Calculated properties

1. acetylacetone (enol) adsorbed on α-quartz SiO2(0001) with 9.7 geminal silanols per nm², coverage 0.70 per nm², intact: RPA+rSE@PBEsol//r2SCAN+rVV10 (remark: the same calculation in CCSD(T)-corrected RPA+rSE missed its lab check) adsorption energy, negative when adsorption is favourable -0.61 eV
2. CH4 adsorbed on Si(111)-(1×1)-H with monolayer H termination of the top Si atoms, coverage 0.87 per nm², intact: ωB97M-V//r2SCAN+rVV10 (remark: not checked against measurements) adsorption energy, negative when adsorption is favourable -0.11 eV